r²SCAN+rVV10 shifted to the HSE06 gap predicts that Hf2ZrS6 in C2/m has a long-wavelength index of refraction of 2.76, an ε_∞ of 7.62, an index of refraction at 589 nm of 3.14, a long-wavelength Δn of 0.409, a birefringence value (Δn) at λ = 589 nm of 0.604 and an E_onset (direct absorption, α = 1/μm) of 2.64 eV.